According to r2SCAN+rVV10, the band of the rock of CH3 bonded to Si (mixed with the antisymmetric Si-C stretch of CH3 bonded to Si; the 2nd highest in wavenumber of 3 such; 2 modes per cell) at the reacting site before the step O-SiMe3* + ZrCp(NMe2)3 → O-Zr(C5H5)(NMe2)2* + SiMe3(NMe2) (earlier: SiMe3(NMe2) binds at O-H and loses NMe2 as HNMe2) on low-cristobalite SiO2(101) (single-silanol coverage: 4.9 nm⁻²) (A_cell = 1.6 nm²) (remark: such values missed their lab check in r2SCAN+rVV10) has a position of the band's lowest-lying mode in the harmonic approximation of 758 1/cm and a harmonic frequency ω of the band's highest-frequency mode of 767 1/cm.